First-principles data

Br trapped at a vacancy of Ti in TiSi (Pnma) was studied in r²SCAN (remark: not checked against measurements; the lowest interstitial has a host atom off its site, which may take a high barrier to reach; in the undisturbed crystal it would dissolve less, bind to vacancies more strongly and perhaps move faster; the small cell strains the interstitial, raising its energy), where its log10 of the vacancies per host atom needed to trap half of the Br (100 °C) equals -63.4, its log10 of the vacancies per host atom needed to trap half of the Br (400 °C) equals -35.2 and its log10 of the vacancies per host atom needed to trap half of the Br (800 °C) equals -22.1.
Within r²SCAN, Br bound to the Ti vacancy in pentatitanium trisilicide (P6_3/mcm, no. 193) (lowest-energy Ti site) (remark: not checked against measurements; includes the vacancy's move to another kind of site) is found to have a log10 of the vacancies per host atom needed to trap half of the Br (100 °C) of -6.7, a log10 of the vacancies per host atom needed to trap half of the Br (400 °C) of -4.4 and a log10 of the vacancies per host atom needed to trap half of the Br (800 °C) of -3.4.
Within PBEsol on rescaled r2SCAN geometries, Br bound to the Sc vacancy in scandium trialuminide (Pm-3m, no. 221) (remark: not checked against measurements) is found to have a log10 of the vacancies per host atom needed to trap half of the Br (100 °C) of -39.5, a log10 of the vacancies per host atom needed to trap half of the Br (400 °C) of -21.7 and a log10 of the vacancies per host atom needed to trap half of the Br (800 °C) of -13.5.
Br trapped at a vacancy of C in WC (P-6m2) was studied in PBEsol on rescaled r2SCAN geometries (remark: not checked against measurements; the small cell strains the interstitial, raising its energy), where its log10 of the vacancies per host atom needed to trap half of the Br (100 °C) equals -100.5, its log10 of the vacancies per host atom needed to trap half of the Br (400 °C) equals -55.5 and its log10 of the vacancies per host atom needed to trap half of the Br (800 °C) equals -34.5.